{"formula": "Sr6NbO8 (strontium niobium oxide)", "sg": "I4/mmm, No. 139", "case": "point defect Cl(O) (6-fold site), 1 in 16", "xc": "r²SCAN", "substitution energy E_sub [eV]": 4.47}
{"formula": "Pt-Ni-Sn compound PtNi2Sn4", "sg": "R-3m, No. 166", "case": "(10-11) surface, 10.7 Å film", "xc": "GGA-PBEsol", "DOS near EF (about ±0.2 eV) [states/eV per atom]": 0.515}
{"formula": "La4OsRhFe2Si8", "sg": "Cm, No. 8", "xc": "SG4", "computed Eg [eV]": 0.00}
{"formula": "Al3As2Sb", "sg": "P6_3mc, No. 186", "xc": "GGA-PBEsol", "remark": "without LO-TO splitting", "highest optical phonon frequency at Γ [cm⁻¹]": 375}